CaVO2(PO4) in P21/c, No. 14 was studied in r2SCAN shifted to the HSE06 gap, where its threshold energy for direct absorption of 1 per micrometer equals 4.08 eV, its calculated optical absorption onset relative to E_g equals 0.14 eV, its threshold energy for direct absorption of 10 per micrometer equals 4.27 eV, its absorption coefficient at 589 nm from direct transitions equals 0.00 per μm and its η_max of an ideal 0.5 μm thick solar cell (direct transitions only) equals 0.0 %. Fr3H2F in Immm, No. 71 was studied in r2SCAN+rVV10 shifted to the HSE06 gap, where its threshold energy for direct absorption of 1 per micrometer equals 3.42 eV, its calculated optical absorption onset relative to E_g equals 0.07 eV, its threshold energy for direct absorption of 10 per micrometer equals 4.05 eV, its absorption coefficient at 589 nm from direct transitions equals 0.00 per μm and its η_max of an ideal 0.5 μm thick solar cell (direct transitions only) equals 1.6 %. Within r2SCAN+rVV10 shifted to the HSE06 gap, Tl2SnGeCl6 in Cm, No. 8 is found to have a threshold energy for direct absorption of 1 per micrometer of 3.73 eV, a calculated optical absorption onset relative to E_g of 0.06 eV, a threshold energy for direct absorption of 10 per micrometer of 4.02 eV, an absorption coefficient at 589 nm from direct transitions of 0.00 per μm and a η_max of an ideal 0.5 μm thick solar cell (direct transitions only) of 0.5 %. Within r2SCAN shifted to the HSE06 gap, GdMoN3 in C2/c, No. 15 is found to have a threshold energy for direct absorption of 1 per micrometer of 3.20 eV, a calculated optical absorption onset relative to E_g of 0.26 eV, a threshold energy for direct absorption of 10 per micrometer of 3.32 eV, an absorption coefficient at 589 nm from direct transitions of 0.00 per μm and a η_max of an ideal 0.5 μm thick solar cell (direct transitions only) of 2.6 %.